| formula | space group | method | magnetization M [Bohr magnetons per atom] |
|---|---|---|---|
| LiNiF₄ | C2 | r2SCAN+U | 0.00 |
| NaCa2N6 | Immm | DFT (r2SCAN) | 0.00 |
| LiLa2SbO6 | P21/c | r2SCANh | 0.00 |
| Co3MnN4 | I-42m | DFT (r2SCAN) | 0.04 |